{"formula": "gas-phase reaction Ge2H6 + HF → GeH2(GeH3)F + H2", "xc": "PBE0-D3(BJ)", "remark": "not checked against measurements; the barrier from the reactants' complex may be much higher", "single-step enthalpy of the transition state relative to separated reactants at 298 K [kJ mol⁻¹]": 150.0, "ΔS_act at 298 K, 1 bar (one step, reactants at infinite separation) [J/(mol K)]": -115}
{"formula": "La,Al-codoped m-Hf₀.₅Zr₀.₅O₂ (P21/c), 3.12% La and 3.12% Al per cation site, compensating V_O on 1.56% of O sites", "case": "zero stress, one Hf₁₅Zr₁₅LaAlO₆₃ special quasirandom structure (SQS)", "xc": "LDA", "remark": "not checked against measurements", "smallest pseudocubic lattice constant [Å]": 5.072, "intermediate pseudocubic lattice parameter [Å]": 5.147, "max(a_pc, b_pc, c_pc) [Å]": 5.242}
{"formula": "gaseous MoO(OSi(NH2)3)F3", "xc": "ωB97X-V", "dipole moment μ [D]": 6.00}
{"formula": "pair of neutral Cr and Zn atoms in vacuum", "case": "lowest potential curve found, separated-atom asymptote set to zero", "xc": "scalar-relativistic r2SCAN", "remark": "not checked against measurements", "interatomic potential at 1.2 Å [eV]": 37.11, "interatomic potential at 1.3 Å [eV]": 24.74, "interatomic potential at 1.4 Å [eV]": 16.55, "interatomic potential at 1.5 Å [eV]": 11.02, "interatomic potential at 1.6 Å [eV]": 7.322, "interatomic potential at 1.8 Å [eV]": 3.049}
{"formula": "amorphous InGaZnO4 (cooled at 270 K/ps)", "case": "O atom (bonded to 2 Ga and 1 Zn; 2.54 Å from the defect) at interstitial H (charge -1; as a hydroxyl; nearest metals Zn at 2.5 Å, In at 2.7 Å, Ga at 2.9 Å, In at 3.0 Å and In at 3.0 Å)", "xc": "LAK on r2SCAN geometries", "remark": "such values missed their lab check; a learned potential made the glass; it may ionize in a larger cell; metals trap two of the electrons, and in HSE06 such forms are almost never as stable as charge +1", "¹⁷O QCC (C_Q) [MHz]": 5.03}
{"formula": "amorphous gallium zinc oxide with an atomic Ga:Zn ratio of 1:2", "case": "O atom (neighbours Zn at 1.90 Å (which has 4 O), Zn at 1.91 Å (3 O), Zn at 1.93 Å (4 O); 2.94 Å from the defect) at an O vacancy holding two H (charge 0; as two H on metals; the missing O was bonded to 1 Ga and 3 Zn; nearest metals Zn at 1.6 Å, Ga at 1.9 Å, Zn at 1.9 Å, Zn at 3.0 Å and Zn at 3.2 Å)", "xc": "LAK on r2SCAN geometries", "remark": "such values missed their lab check; a learned potential made the glass", "¹⁷O QCC (C_Q) [MHz]": 4.38, "η_Q": 0.52}
{"formula": "pristine (001) facet of monoclinic-phase WO₃", "case": "ordered monolayer of the phosphonic acid C12H24F3O3P (R-PO(OH)2 → RPO3H* + H*, R = 12,12,12-trifluorododecyl, H* on a surface anion), 3.69 molecules/nm², 2 per cell", "xc": "rev-vdW-DF2", "remark": "this kind of calculation missed its lab check; such changes were mostly too negative; protons moved, so the layer isn't quite the equation's product", "work function change upon coating (vacuum level shift, no band bending) [eV]": -0.74}
{"formula": "(111) surface of rhodium carrying 4.0 Br per nm² on the terrace", "case": "etch step *RhBr + *Br → RhBr2(g) (the Rh is an adatom, and takes Br from the terrace), surface area of 0.99 nm² per cell", "xc": "r2SCAN+rVV10", "remark": "another form of the site takes a further ligand with no barrier; r2SCAN+rVV10's magnetism here may be an artefact; the open-shell product is less sure", "ΔZPE for the step to the separated products [eV]": -0.02}
{"formula": "RuSn₂", "sg": "I4/mcm, #140", "case": "at the r2SCAN equilibrium geometry", "xc": "HSE06 + Boltzmann transport with a constant mean free path", "remark": "not checked against measurements", "relative resistivity change in a transverse magnetic field (orbital effect, averaged over three axes, B times mean free path of 100 T nm) [%]": 2.1, "relative resistivity change in a transverse magnetic field (orbital effect, averaged over three axes, B times mean free path of 1000 T nm) [%]": 44, "longitudinal orbital MR ratio [ρ(B) − ρ(0)]/ρ(0) at Bℓ = 100 T nm, three-axis mean [%]": 1.9, "longitudinal orbital MR ratio [ρ(B) − ρ(0)]/ρ(0) at Bℓ = 1000 T nm, three-axis mean [%]": 27}
{"formula": "alpha-quartz SiO₂", "sg": "P3₂21, #154", "case": "(As_Si + V_Si) complex, charge -3, atom: O with 1 As at 1.61 Å, 1.6 Å from the defect", "xc": "PBEsol ΔSCF on r2SCAN geometries", "remark": "such values missed their lab check; an unsure alignment; less sure, as charge may have moved towards the hole", "E_B(O 1s) − E_B(O 1s, perfect crystal) [eV]": -3.70}
{"formula": "free-standing (001) slab of nonpolar orthorhombic (Pbcn) HfO₂ with 2 cation layers", "case": "bare slab, Miller indices for a 4.9 × 5.7 × 5.2 Å cell", "xc": "PBEsol on r2SCAN+rVV10 geometries", "remark": "not checked against measurements", "polymorph energy of the bulk from which the slab was cut, measured from the monoclinic (P21/c) bulk [meV per cation]": 133.1}
{"formula": "4H-SiC", "sg": "P6₃mc, #186", "case": "Coᵢ defect", "xc": "G₀W₀@r2SCAN + r2SCAN relaxation energies", "remark": "a lower state may be missing; less sure for a partly filled d or f shell; a charge may not be stable; the host's gap may be too narrow; not converged with the cell's size; not checked against measurements", "acceptor ionization energy (0/−) [eV]": 1.90}
{"formula": "Ca₂MgPd₂", "sg": "Immm, #71", "case": "(011)-oriented single crystal, current in the (011) plane at 90° to [100], completely diffuse boundary scattering at the surfaces", "xc": "r2SCAN + a Boltzmann size-effect model", "remark": "not checked against measurements; its bulk resistivity comes from a calculation that missed its lab check", "resistivity of a 5 nm wide square wire at 295 K [micro-ohm cm]": 39.4, "resistivity of a 10 nm wide square wire at 295 K [micro-ohm cm]": 23.8, "resistivity of a 20 nm wide square wire at 295 K [micro-ohm cm]": 15.9}
{"formula": "wurtzite BeO", "sg": "P63mc", "case": "interstitial Li, charge +1, no free-carrier scattering, 1e20 defects/cm³, averaged over directions", "xc": "r2SCAN + T-matrix and Boltzmann transport", "remark": "this method missed its lab check on dopants that give free carriers; the defect's scattering is probably a little low", "phonon thermal conductivity at 300 K including only the defect's force-constant perturbation and not its mass [W m⁻¹ K⁻¹]": 246}
{"formula": "gaseous GaH2(AsH3)", "case": "name: (arsine)dihydridogallium", "xc": "binary-encounter-Bethe (BEB) theory on Hartree-Fock orbitals with an ωB97M-V threshold", "remark": "not checked against measurements", "maximum total electron-impact ionization cross section [Å²]": 9.38, "electron impact energy at maximum σ_ion [eV]": 60}
{"formula": "Ta", "sg": "Im3̄m, #229", "case": "chlorine displaced off-center from the tantalum lattice site", "xc": "RPBE + defect scattering theory", "residual resistivity per atomic percent in the dilute limit [μΩ cm per at.%]": 7.21}